r²SCAN+rVV10 shifted to the HSE06 gap gives monoclinic Cs$_2$N$_2$Br in No. 12 a long-wavelength refractive index of 2.17, a clamped-ion dielectric permittivity ε(∞) of 4.70, a long-wavelength Δn of 0.926, a double refraction for 589 nm light of 1.527, a direct-transition absorption onset at α = 1 × 10⁴ cm⁻¹ of 1.54 eV and a theoretical E$_{onset}$ − E$_g$ of 0.35 eV.